We ran r2SCAN on Ta2CSi in Pmmn and found that its volume is 14.0 Å3/atom.
We ran PBEsol on Pb4S3Te in R-3m and found that its ΔH_f is -0.50 eV per atom.
We ran PBE+D3(BJ) on wurtzite copper(I) iodide in P63mc and found that its lattice constant a is 4.228 Å, its c-axis lattice parameter is 6.983 Å, its mass per unit volume is 5.850 g/cc, its average nearest-neighbor distance is 2.594 Å and its shortest Cu nearest-neighbor distance is 2.594 Å. Measurements on it find a = 4.31 Å (β (wurtzite), high-temperature phase, stable 402-440 C, high-temperature X-ray diffraction). Measurements on CuI (F-43m) find a density of 5.62 g/cm³ (288 to 298 K).
When Ca2In2O5 in I4/mmm is calculated with PBE, the computed band gap E_g is 0.00 eV.
When SrMgSeTe in R3m is calculated with revPBE+D3(BJ), the effective mass of electrons is 0.19 m_e.
We ran revTPSS on HfNbO4 in P-4m2 (-3.6% [110] uniaxial strain) and found that its electronic density of states near the Fermi level (within about 0.2 eV) is 0.633 states/eV per atom.
We ran PBE+D3(BJ) on ZrMoS4 in P-6m2 and found that its elastic stiffness constant C44 is 8.39 GPa.
When a nanosheet of MgZnPI (uniaxial strain of +2% in the sheet plane, transverse to the shortest primitive vector) is calculated with PW91 (remark: doubtful), the electron affinity is 2.18 eV.
We ran PBE+D3 on Mg3ZnO4 in Pm-3m (remark: doubtful: it includes the strain energy of another functional's geometry) and found that its relative total energy (P3m1 phase taken as zero) is -69.14 meV per atom.
When InGa2Sb3 in P63mc is calculated with LDA (remark: without LO-TO splitting), the highest Γ-point phonon frequency is 216 cm^-1.
When cubic strontium titanate (-1% [110] uniaxial strain) is calculated with PW91, the energy difference ΔE with respect to the unstrained lattice is 1.125 meV per atom and the uniaxial tensile stress (negative in compression) is -2.750 GPa.
We ran PBEsol on Co2Pt5RuSi8 in Cm and found that its mean Ru-site bond distance (CN = 10) is 2.587 Å.